Crystal & Symmetry & Case & Theory & N(E) within ~0.4 eV of EF [states/eV per atom] \\
\hline
Sn4AgIr3Ba2 & C222 & - & r2SCAN meta-GGA & 0.654 \\
SnAlPt5 & P4/mmm & neutral interstitial Pt (Pt_i), supercell of 28 atoms & HSE12s & 0.342 \\
Au2Nb3Zr3 & R32 & - & N12-SX & 0.432 \\
TaZrHf2S8 & C2/m & - & r2SCAN+D3(BJ) & 0.305 \\
GaZnTi6 & Pm-3 & - & MS-B86bl & 1.098 \\
Ni2Pt3Y & P6/mmm & neutral interstitial H (H_i), supercell of 36 atoms & N12 & 0.874 \\
Zn2Au10Sr & P-1 & neutral interstitial Au (Au_i), supercell of 26 atoms & r2SCAN meta-GGA & 0.265 \\
WNbS2Se2 & P3m1 & neutral Se vacancy (V_Se) (site 4 of 4), supercell of 48 atoms & DFT-LDA & 0.329 \\